First-principles data

As measured, ZnO (P63mc) has a refractive index of 2.013 (zincite, at 589 nm) and a size of the birefringence of 0.016 (zincite, at 589 nm, natural crystal, 99.63% ZnO). When wurtzite ZnO (space group P63mc) (on the r2SCAN structure) is calculated with r2SCAN with independent particles and r2SCAN's gap (remark: at long wavelengths), the refractive index is 2.09 and the birefringence is 0.0104.
When BaFeF4 (space group Cmc21) (based on the r²SCAN + U crystal structure) is calculated with HSE (remark: on the structure from r²SCAN+U, of the electrons alone, at long wavelengths), the refractive index is 1.54 and the birefringence is 0.0362.